Calculated properties

r²SCAN predicts that one impact of a neutral 50 eV Ar atom on amorphous SiO2 with fluorine, reconstructed (θ = 0°, impact point 0.1 Å from the uppermost Si atom, impact parameter 0.89 Å to an F at +0.8 Å and 0.10 Å to an Si at −0.4 Å relative to the top, Ts = 0 K, at the instant of maximum projectile force) (remark: not checked against measurements; one trajectory, not a mean; a learned potential made the glass) has a potential energy relative to the slab at rest and the projectile at infinity of 15.69 eV. r²SCAN gives one impact of a neutral 50 eV Ar atom on p(2×2)-reconstructed Si(100) (initially bare, buckled dimers) after an uptake of 10.2 Cl atoms nm⁻² (incident normally, aim point 0.1 Å from the uppermost atom, Cl, path passing Cl 1.0 Å above the top at 0.10 Å and Si at the top at 1.68 Å, slab at 0 K, at the instant the projectile feels the largest force) (remark: not checked against measurements; one trajectory, not a mean) a potential energy relative to the slab at rest and the projectile at infinity of 24.75 eV. r2SCAN+rVV10 on r2SCAN geometries predicts that one impact of a neutral 5 eV O atom on rearranged NH2/NH-functionalized a-Si3N4 surface (0 K slab, normal-incidence trajectory whose line lies 1.12 Å from N 4.2 Å under the top and 0.41 Å from Si 5.2 Å under the top, taken at the projectile's force maximum) (remark: not checked against measurements; one trajectory, not a mean; a learned potential made the glass) has a potential energy relative to the slab at rest and the projectile at infinity of 0.76 eV.